Calculated properties

amorphous indium-gallium oxide (2:1 In:Ga), O atom (neighbours Ga at 1.84 Å (which has 4 O), In at 2.19 Å (5 O), In at 2.44 Å (5 O), In at 2.44 Å (6 O); 2.33 Å from the defect) at an O vacancy (charge 0; the missing O was bonded to 2 In and 2 Ga; nearest metals Ga at 1.6 Å, In at 2.1 Å, Ga at 2.2 Å, In at 2.4 Å and Ga at 3.4 Å), broadening of 1 eV, energy axis shifted so the ZnO peak matches experiment | r2SCAN with half a core hole (remark: not checked against measurements; a learned potential made the glass; the structure isn't a minimum in HSE06) | peak absorption cross section at the oxygen K edge (1st peak out of 3) 1.00 Mb | O K-edge XANES peak height (absolute cross section, 2nd of 3 peaks) 1.03 Mb | σ$_{abs}$ at the 3rd of 3 O K-edge peaks 0.46 Mb
non-crystalline InGaZnO$_4$ formed by cooling at 3 kelvin per picosecond, O atom (neighbours Ga at 2.11 Å (which has 5 O), In at 2.16 Å (5 O), In at 2.18 Å (5 O), In at 2.20 Å (6 O); 3.09 Å from the defect) at an O vacancy (charge +2; the missing O was bonded to 1 Ga and 2 Zn; nearest metals Zn at 2.1 Å, Ga at 2.1 Å, Zn at 2.9 Å, In at 2.9 Å and Ga at 3.1 Å), broadening of 1 eV, energy axis shifted so the ZnO peak matches experiment | r2SCAN with half a core hole (remark: not checked against measurements; a learned potential made the glass; includes a lasting rearrangement of the glass) | peak absorption cross section at the oxygen K edge (1st peak out of 3) 1.07 Mb | O K-edge XANES peak height (absolute cross section, 2nd of 3 peaks) 1.12 Mb | σ$_{abs}$ at the 3rd of 3 O K-edge peaks 0.41 Mb
amorphous In-Ga-Zn oxide (In:Ga:Zn = 1:4:1), O atom (neighbours Ga at 1.86 Å (which has 4 O), Ga at 1.96 Å (3 O), In at 2.14 Å (6 O); 2.28 Å from the defect) at an O vacancy (charge 0; the missing O was bonded to 3 Ga; nearest metals Ga at 1.2 Å, Ga at 1.7 Å, Ga at 3.0 Å, Zn at 3.1 Å and Ga at 3.5 Å), 1 eV broadening, energy scale calibrated to ZnO's measured peak | LAK with a full core hole on r2SCAN geometries (remark: not checked against measurements; a learned potential made the glass) | peak absorption cross section at the oxygen K edge (1st peak out of 3) 1.31 Mb | O K-edge XANES peak height (absolute cross section, 2nd of 3 peaks) 0.72 Mb | σ$_{abs}$ at the 3rd of 3 O K-edge peaks 0.45 Mb
amorphous indium-zinc oxide (1:5 In:Zn), O atom (neighbours Zn at 1.95 Å (which has 4 O), Zn at 1.96 Å (4 O), Zn at 1.96 Å (4 O), Zn at 1.99 Å (4 O)), quenched structure 1 without defects, reorganized into a lower-energy form, spectrum broadened by 1 eV, energy scale aligned using the measured ZnO peak | r2SCAN with half a core hole (remark: not checked against measurements; a learned potential made the glass) | peak absorption cross section at the oxygen K edge (1st peak out of 2) 1.25 Mb | O K-edge XANES peak height (absolute cross section, 2nd of 2 peaks) 0.59 Mb